Computed values

HSE06 run on Ti3Pt2PdZn2Al [Amm2] finished: calculated bandgap = 0.00 eV
LDA run on hexagonal close-packed Ni finished: magnetic moment = 0.60 μ_B/atom; vs measured: Ni (fcc, Fm-3m): saturation moment per atom = 0.61 μB (0 K)
CHGNet 0.3.0 (machine-learned potential) run on CrB-type YSi finished: average volume per atom = 21.7 Å^3/atom
HSE06 run on GaAl7N4P4 [R3m] finished: formation energy = -0.69 eV per atom